HfO$_2$ (Pca2₁), (001) film, -3% biaxial strain, lowest-barrier unconstrained switching path found, 32 f.u.
functional: DFT (LDA)
remark: not checked against measurements; the path passes a structure below both polar states
ferroelectric switching barrier: 31.2 meV per formula unit